## ordered Si0.5Ge0.5C (space group P3m1), at 4 GPa
mBJ results
directionally averaged hole effective mass (harmonic mean): 0.623 mₑ

## C2Cl4N3P (space group Cmcm), at 1.5 GPa
r2SCAN+D4 results
directionally averaged hole effective mass (harmonic mean): 1.571 mₑ

## CsCl-type cesium bromide (space group Pm-3m)
hybrid DFT (HSE06) results
remark: doubtful
directionally averaged hole effective mass (harmonic mean): 1.329 mₑ

## C10H14O4Pt (space group P-1), at 6 GPa
MVS results
remark: doubtful
directionally averaged hole effective mass (harmonic mean): 1.485 mₑ